## Na<sub>2</sub>CdPb (110) surface (F-43m), 5.3 Å slab
PBEsol results
remark: doubtful: it includes the strain energy of another functional's geometry
surface energy γ: 0.3 J m-2

## thallium bismuth selenide (TlBiSe<sub>2</sub>) (R-3m), (11-20)-oriented surface, 10.8 Å slab
PBE results
surface energy γ: 0.4 J m-2

## Na<sub>2</sub>CoRuO<sub>4</sub> (010) surface (C2/m), 4.5 Å slab
PET-OMat-S (machine-learned potential) results
surface energy γ: 1.0 J m-2

## Al5PAs4 (Imm2), (100) surface, 8.0 Å film
r2SCAN results
remark: doubtful: it includes the strain energy of another functional's geometry
surface energy γ: 0.9 J m-2

## HfZrSi2 (P21/c), (100) surface, 12.2 Å film
revPBE results
remark: doubtful: it includes the strain energy of another functional's geometry
surface energy γ: 1.8 J m-2

## MnFe2Co (P4mm), (110) surface, 7.9 Å film
PBEsol results
surface energy γ: 2.9 J m-2

## manganese diselenide (MnSe<sub>2</sub>) (Pa-3), (001)-oriented surface, 11.6 Å slab
PET-OMat-S (machine-learned potential) results
remark: not the ground state
surface energy γ: 0.6 J m-2

## rock-salt LaSb (Fm-3m), (001) surface, 16.1 Å film
PBEsol results
surface energy γ: 0.6 J m-2

## chalcopyrite zinc tin arsenide (110) surface (I-42d), 4.1 Å slab
WC results
remark: doubtful: it includes the strain energy of another functional's geometry
surface energy γ: 0.5 J m-2

## wolframite indium tantalate (010) surface (P2/c), 17.4 Å slab
LDA results
remark: doubtful: it includes the strain energy of another functional's geometry
surface energy γ: 1.1 J m-2

## PbSnSe2 (P4/nmm), (100) surface, 6.5 Å film
SevenNet-0 (machine-learned potential) results
surface energy γ: 0.3 J m-2

## InAl<sub>2</sub>BP<sub>4</sub> (11-20) surface (P3m1), 3.8 Å slab
r2SCAN results
surface energy γ: 0.4 J m-2

## SnGe<sub>2</sub>SeTe<sub>2</sub> (11-20) surface (P3m1), 6.4 Å slab
PBE results
remark: doubtful: the cell's symmetry or starting geometry may have kept it from a lower structure
surface energy γ: 0.3 J m-2

## FeNiB2 (Pmn21), (010) surface, 5.2 Å film
PBE results
remark: doubtful
surface energy γ: 2.4 J m-2

## MnAu2Al (Fm-3m), (110) surface, 4.5 Å film
MACE-MPA-0 (machine-learned potential) results
surface energy γ: 0.8 J m-2

## Ta<sub>2</sub>W<sub>3</sub> (010) surface (Fmmm), 4.6 Å slab
PBEsol results
surface energy γ: 3.2 J m-2

## MoSiC<sub>2</sub> (11-20) surface (P3m1), 6.2 Å slab
PET-MAD-S 1.6 (machine-learned potential) results
surface energy γ: 1.9 J m-2

## InGaAlP<sub>3</sub> (11-20) surface (P3m1), 8.0 Å slab
PBE results
surface energy γ: 0.7 J m-2

## Te<sub>2</sub>Se (100) surface (C2), 7.2 Å slab
PET-OMat-S (machine-learned potential) results
surface energy γ: 0.1 J m-2

## ZrVC<sub>2</sub> (11-20) surface (R-3m), 9.3 Å slab
PBEsol results
surface energy γ: 3.1 J m-2

## CoNiB (010) surface (Ima2), 4.9 Å slab
PBEsol results
surface energy γ: 3.2 J m-2

## AlBN<sub>2</sub> (010) surface (Cm), 5.4 Å slab
PET-OMat-S (machine-learned potential) results
surface energy γ: 1.5 J m-2

## D03 TaW<sub>3</sub> (110) surface, 4.5 Å slab
PBE results
remark: doubtful: it includes the strain energy of another functional's geometry
surface energy γ: 3.1 J m-2

## TiTaRu<sub>2</sub> (110) surface (P4/mmm), 6.5 Å slab
PET-MAD-S 1.6 (machine-learned potential) results
surface energy γ: 2.5 J m-2

## matlockite-type BaFI (100) surface, 13.8 Å slab
PET-MAD-S 1.6 (machine-learned potential) results
surface energy γ: 0.4 J m-2

## Nb<sub>2</sub>SC MAX phase (11-20) surface, 6.5 Å slab
PBEsol results
surface energy γ: 2.2 J m-2

## MgAl<sub>2</sub> (10-11) surface (P-3m1), 10.1 Å slab
EAM (force field) results
surface energy γ: 0.7 J m-2

## In5P2As3 (R3m), (11-20) surface, 8.6 Å film
rev-vdW-DF2 results
remark: doubtful: it includes the strain energy of another functional's geometry
surface energy γ: 0.6 J m-2

## B32 sodium thallide (001) surface, 5.8 Å slab
PBE results
surface energy γ: 0.4 J m-2

## PtPdSe<sub>4</sub> (010) surface (P2<sub>1</sub>/c), 8.9 Å slab
PBE results
remark: doubtful: it includes the strain energy of another functional's geometry
surface energy γ: 0.5 J m-2

## body-centered cubic niobium (110) surface, 9.4 Å slab
PBEsol results
remark: doubtful: it includes the strain energy of another functional's geometry
surface energy γ: 2.3 J m-2
measured: Nb (Im-3m): mean surface energy = 2.1 J/m² (high temperature, printed temperature unit doubtful)

## zincblende cadmium sulfide (110) surface (F-43m), 10.5 Å slab
PET-OMat-S+D3(BJ) (machine-learned potential) results
surface energy γ: 0.6 J m-2